Os2CaO6 (P-31m, no. 162) was studied in r²SCAN, where its magnetization M equals 0.00 μ_B/atom.

Within optB86b-vdW, PbS5 (P21/m, no. 11) is found to have a magnetization M of 0.00 μ_B/atom.

Within r2SCAN+rVV10, BiHf3 (Pm-3n, no. 223) is found to have a magnetization M of 0.00 μ_B/atom.

Nb3Ga11MgO24 (Cm, no. 8) was studied in r²SCAN, where its magnetization M equals 0.00 μ_B/atom.

Within r2SCAN+U+rVV10, V2TiCl6 (P-31m, no. 162) (remark: the magnetic order is undecided) is found to have a magnetization M of 0.44 μ_B/atom.

Within r²SCAN, TiTa3N4 (Pm-3m) is found to have a magnetization M of 0.00 μ_B/atom.

MgFeRhO4 (Imma) was studied in r2SCAN+U, where its magnetization M equals 0.00 μ_B/atom. When MgFeRhO4 (spinel, Fd-3m) is measured, the saturation moment per atom is 0.109 μB (polycrystal).

Pb4NiK (I4/mcm, no. 140) was studied in r²SCAN, where its magnetization M equals 0.00 μ_B/atom.